First-principles data

1. clean Y2O3(111), bixbyite (D5_3) structure, reaction YCl3* + pyridine(g) → YCl3(py)* (py = pyridine) at a top Y atom (originally bonded to 5 O), lateral cell area of 1.94 nm²: ωB97M-V//r2SCAN+rVV10 (remark: not checked against measurements; a state may be metastable) ligand-uptake reaction energy -0.57 eV
2. (111) CaF2, reaction Ca* + F* + SiI4(g) → CaI* + SiFI3(g) at a top Ca atom (originally bonded to 7 F), lateral cell area of 1.52 nm²: r2SCAN+rVV10 (remark: not checked against measurements) ligand-uptake reaction energy -0.77 eV
3. fluorinated (-111) surface of monoclinic HfO2 with 18.3 F atoms per nm², reaction Hf* + PEt3(g) → Hf(PEt3)* at a top Hf atom (originally bonded to 6 F; already out on the surface, 6.3 Å from its lattice site), surface: rebuilt, cell area: 1.31 nm²: ωB97M-V//r2SCAN+rVV10 (remark: not checked against measurements; the surface has many rebuilt forms, and lower ones may exist; the surface is metastable, as it has a lower form) ligand-uptake reaction energy -2.09 eV
4. CuCl(110), reaction Cu* + SMe2(g) → Cu(SMe2)* at a top Cu atom (originally bonded to 3 Cl), 1.60 nm² cell: ωB97M-V//r2SCAN+rVV10 (remark: not checked against measurements; the whole slab distorted, so it may not be the real surface) ligand-uptake reaction energy -0.94 eV
5. six-coordinated surface site of ScF3(100), reaction Sc* + F* + HNMe2(g) → Sc(NMe2)* + HF(g) at a top Sc atom (originally bonded to 6 F), lateral cell area of 1.62 nm²: RPBE//r2SCAN+rVV10 (remark: not checked against measurements) ligand-uptake reaction energy 1.74 eV
6. β-ZrF4(100) surface, reaction Zr* + F* + Hacnac(g) → Zr(acnac)* + HF(g) (acnac = 4-iminopent-2-en-2-olate) at a top Zr atom (originally bonded to 6 F), lateral cell area of 1.54 nm²: ωB97M-V//r2SCAN+rVV10 (remark: not checked against measurements) ligand-uptake reaction energy -1.07 eV
7. GaF3(01-12) surface at its five-coordinated site, reaction Ga* + F* + SiBr4(g) → GaBr* + SiFBr3(g) at a top Ga atom (originally bonded to 5 F), lateral cell area of 2.01 nm²: RPBE//r2SCAN+rVV10 (remark: not checked against measurements; a state may be metastable) ligand-uptake reaction energy -0.44 eV
8. HfF4(100) with a single HfF4 unit added, reaction Hf* + CO(g) → Hf(CO)* at the added Hf atom (originally bonded to 6 F), lateral cell area of 1.52 nm²: rev-vdW-DF2//r2SCAN+rVV10 (remark: not checked against measurements) ligand-uptake reaction energy -0.46 eV
9. NiF2(110), reaction Ni(Me2amd)* + F* + H(Me2amd)(g) → Ni(Me2amd)2* + HF(g) (Me2amd = N,N'-dimethylacetamidinate) at a top Ni atom (originally bonded to 5 F), 1.20 nm² cell: HSE06-D3(BJ)//r2SCAN+rVV10 (remark: not checked against measurements; crowded by its periodic images) ligand-uptake reaction energy 1.27 eV
10. (001) CuCl2, reaction Cu* + Cl* + H2O(g) → Cu(OH)* + HCl(g) at a top Cu atom (originally bonded to 4 Cl), lateral cell area of 1.67 nm²: rev-vdW-DF2//r2SCAN+rVV10 (remark: not checked against measurements; a lower magnetic state may exist; its electronic state is in doubt) ligand-uptake reaction energy 0.49 eV
11. δ-ZnCl2(100), reaction ZnI* + Cl* + HI(g) → ZnI2* + HCl(g) at a top Zn atom (originally bonded to 4 Cl), 1.82 nm² cell: r2SCAN+rVV10 (remark: not checked against measurements) ligand-uptake reaction energy -0.17 eV
12. α-AlF3(01-12) at the hexacoordinated surface site, reaction Al(CH3COO)2* + F* + CH3COOH(g) → Al(CH3COO)3* + HF(g) at a top Al atom (originally bonded to 6 F), lateral cell area of 1.92 nm²: r2SCAN+rVV10 (remark: not checked against measurements; a state may be metastable) ligand-uptake reaction energy 0.15 eV
13. β-ZrF4(100) with one added ZrF4 unit, reaction Zr(NMe2)2* + F* + Ga(NMe2)3(g) → Zr(NMe2)3* + GaF(NMe2)2(g) at the added Zr atom (originally bonded to 6 F), 1.54 nm² cell: r2SCAN+rVV10 (remark: not checked against measurements; a state may be metastable) ligand-uptake reaction energy -0.26 eV
14. (10-10) LaCl3, reaction La* + Cl* + CH3OH(g) → La(OCH3)* + HCl(g) at a top La atom (originally bonded to 8 Cl), lateral cell area of 1.96 nm²: RPBE//r2SCAN+rVV10 (remark: not checked against measurements) ligand-uptake reaction energy 0.61 eV
15. bare hexagonal La2O3(0001), reaction La* + Htfac(g) → La(tfac)* + H* (on O) (tfac = trifluoroacetylacetonate) at a top La atom (originally bonded to 6 O), 1.20 nm² cell: ωB97M-V//r2SCAN+rVV10 (remark: not checked against measurements) ligand-uptake reaction energy -2.20 eV
16. (100) LiF, reaction Li* + F* + NH3(g) → Li(NH2)* + HF(g) at a top Li atom (originally bonded to 5 F), lateral cell area of 1.18 nm²: HSE06-D3(BJ)//r2SCAN+rVV10 (remark: not checked against measurements) ligand-uptake reaction energy 2.17 eV